formula & method & donor X–H bond elongation [pm] \\
\hline
noncovalent adduct SiH$_3$OH...SH(SiH$_3$) & B3LYP-D3(BJ) & 0.848 \\
noncovalent adduct of SiH$_3$OH (donor) and N≡C(C$_2$H$_5$) (acceptor, via N) & B3LYP-D3(BJ) & 0.974 \\